First-principles data

compound  case  functional  remark  ⁶⁹Ga isotropic hyperfine coupling [MHz]  dipolar hyperfine coupling T(⁶⁹Ga) (A∥ = A_iso + 2T) [MHz]
α-gallium nitride  vacancy–Sc complex (VGa–ScGa), charge -1, spin 1, about Cs symmetry, nucleus: Ga with 4 N at 1.92 to 1.95 Å, 1.92 Å from the atom with the most spin, mean of 2 alike  HSE06  the isotropic part lacks core polarization  -51.7  0.50